Simulation summary

With transition-state theory on HSE06-D3(BJ)//r2SCAN+rVV10, we obtain for the etch step (*O)3SiF + HF(g) + NH3(g) → (*O)2SiF2 + *OH + NH3(g) (HF breaking the Si-O back bond, with NH3 as the proton's relay) on silanol-terminated alpha-cristobalite SiO2 (101) surface, 4.9 OH nm⁻², all single silanols (1.63 nm^2 surface supercell) (remark: r2SCAN+rVV10 missed its lab check on barriers; the products lie above the transition state) a log10 of the rate constant of crossing the barrier in s⁻¹ (from the adsorbed state, 25 °C) of -8.0, a log10 of the rate constant of crossing the barrier in s⁻¹ (from the adsorbed state, 250 °C) of 0.9 and a log10 of the rate constant of crossing the barrier in s⁻¹ (from the adsorbed state, 600 °C) of 5.6.

With transition-state theory on HSE06-D3(BJ)//r2SCAN+rVV10, we obtain for the etch step (*N)3Si(OH) + H2O(g) + H2O(g) → (*N)2Si(OH)2 + *NH + H2O(g) (H2O breaking the Si-N back bond, with a second H2O as the proton's relay) on amorphous Si3N4 with 4.3 NH2 and 4.3 NH per nm² (at the Si that starts bonded to O at 1.65, N at 1.73, N at 1.78 and N at 1.79 Å, whose 1.78 Å bond breaks, 1.16 nm² cell) (remark: r2SCAN+rVV10 missed its lab check on barriers; a higher saddle may lie on the way; its edge-sharing tetrahedra may be unusually reactive; one patch of a glass that a learned potential made; one site of one small amorphous model; the surface is metastable, as it has a lower form) a log10 of the rate constant of crossing the barrier in s⁻¹ (from the adsorbed state, 25 °C) of -16.0, a log10 of the rate constant of crossing the barrier in s⁻¹ (from the adsorbed state, 250 °C) of -4.2 and a log10 of the rate constant of crossing the barrier in s⁻¹ (from the adsorbed state, 600 °C) of 1.9.

With transition-state theory on HSE06-D3(BJ)//r2SCAN+rVV10, we obtain for the reaction SiH2CH3* + H* → SiH2* + CH4(g) (elimination from an adsorbed fragment; the group's CH3 leaves with the other site's H) at the two atoms of one dimer (Ge-SiH2CH3 and Ge-H) on otherwise H-covered Ge(001)-2×1 (2.56 nm² cell) (remark: not checked against measurements) a log10 of the rate constant of crossing the barrier in s⁻¹ (from the start of the path, 300 °C) of -8.9, a log10 of the rate constant of crossing the barrier in s⁻¹ (from the start of the path, 400 °C) of -5.7 and a log10 of the rate constant of crossing the barrier in s⁻¹ (from the start of the path, 500 °C) of -3.3.